First-principles data

## ordered Mg$_{0.5}$Cd$_{2.5}$Ga in Amm2, No. 38
DFT-r2SCAN results
remark: doubtful: the cell and its end members may not have kept one structure
mixing energy relative to Mg$_{3}$Ga and Cd$_{3}$Ga in the Cmcm structure: -11.28 meV/atom